Sc4AuCBi in Cmcm was studied in r2SCAN, where its DOS at E_F with SOC equals 0.48 per eV per atom.
Within r2SCAN, Na3CeSn2S6 in C2/m, No. 12 is found to have a DOS at E_F with SOC of 0.45 per eV per atom.
NiPd2Pt2 in I4/mmm was studied in r2SCAN, where its DOS at E_F with SOC equals 0.94 per eV per atom.
Pu2Ir3Al in R-3m, No. 166 was studied in r2SCAN, where its DOS at E_F with SOC equals 0.89 per eV per atom.
Li2BaIn2Sn2 in R-3m, No. 166 was studied in r2SCAN, where its DOS at E_F with SOC equals 0.11 per eV per atom.
CsRe(CN)3 in Fm-3m, No. 225 was studied in r2SCAN, where its DOS at E_F with SOC equals 0.20 per eV per atom.
Within r2SCAN, FePd2Au2 in I4/mmm, No. 139 is found to have a DOS at E_F with SOC of 0.41 per eV per atom.
Within r2SCAN, Cu2NiSnS4 in C2 is found to have a DOS at E_F with SOC of 0.11 per eV per atom.
TaMnRuGa in F-43m, No. 216 was studied in r2SCAN, where its DOS at E_F with SOC equals 0.49 per eV per atom.
Within r2SCAN, MoPt3 in I4/mmm, No. 139 is found to have a DOS at E_F with SOC of 0.67 per eV per atom.
ZrHg3 in Pm-3m was studied in r2SCAN, where its DOS at E_F with SOC equals 0.80 per eV per atom.
Within r2SCAN, Y4SnGeN2 in P-6m2, No. 187 is found to have a DOS at E_F with SOC of 0.27 per eV per atom.
YSc3Ir2 in Pmc21 was studied in r2SCAN, where its DOS at E_F with SOC equals 0.81 per eV per atom and its E_coh with spin-orbit coupling equals 5.64 eV per atom.
Within r2SCAN, TaPd6Au in P4/mmm is found to have a DOS at E_F with SOC of 0.47 per eV per atom.
HfFeCo in Imma was studied in r2SCAN, where its DOS at E_F with SOC equals 0.63 per eV per atom and its E_coh with spin-orbit coupling equals 5.36 eV per atom.
Within r2SCAN, Sr3Au4Al4 in Immm, No. 71 is found to have a DOS at E_F with SOC of 0.45 per eV per atom.
Within r2SCAN, Ag2SnAsS4 in P1, No. 1 is found to have a DOS at E_F with SOC of 0.56 per eV per atom.
MgSn3 in I4/mmm, No. 139 was studied in r2SCAN, where its DOS at E_F with SOC equals 0.49 per eV per atom.
CsLuAgTe3 in Cmcm, No. 63 was studied in r2SCAN+rVV10, where its DOS at E_F with SOC equals 0.33 per eV per atom.
La2Au5Ge3 in Ibam, No. 72 was studied in r2SCAN, where its DOS at E_F with SOC equals 0.40 per eV per atom.
Within r2SCAN, ZrAuZn4 in P6/mmm is found to have a DOS at E_F with SOC of 0.39 per eV per atom.
Within r2SCAN, TiV3W2 in P-3m1 is found to have a DOS at E_F with SOC of 0.54 per eV per atom and an E_coh with spin-orbit coupling of 5.61 eV per atom.
YIr2P in I41/amd, No. 141 was studied in r2SCAN, where its DOS at E_F with SOC equals 0.40 per eV per atom and its E_coh with spin-orbit coupling equals 6.14 eV per atom.
Within r2SCAN+rVV10, Na4MnSc3Te8 in R-3m, No. 166 is found to have a DOS at E_F with SOC of 0.26 per eV per atom.
YPtAl3 in P21/m, No. 11 was studied in r2SCAN, where its DOS at E_F with SOC equals 0.36 per eV per atom and its E_coh with spin-orbit coupling equals 4.87 eV per atom.
Within r2SCAN, UNiP2 in I4/mmm, No. 139 is found to have a DOS at E_F with SOC of 0.65 per eV per atom.
La2Ag2Au3 in Cmcm, No. 63 was studied in r2SCAN, where its DOS at E_F with SOC equals 0.53 per eV per atom.
ScNiSn3 in Cmmm, No. 65 was studied in r2SCAN, where its DOS at E_F with SOC equals 0.32 per eV per atom.
Within r2SCAN, TaNb4Pt in P21/m is found to have a DOS at E_F with SOC of 0.79 per eV per atom and an E_coh with spin-orbit coupling of 6.59 eV per atom.
TlCoMnSe3 in P21/m, No. 11 was studied in r2SCAN, where its DOS at E_F with SOC equals 0.18 per eV per atom.
Within r2SCAN, RhZnSn in P4/nmm is found to have a DOS at E_F with SOC of 0.40 per eV per atom.
HfNiSb in P-6m2 was studied in r2SCAN, where its DOS at E_F with SOC equals 0.69 per eV per atom.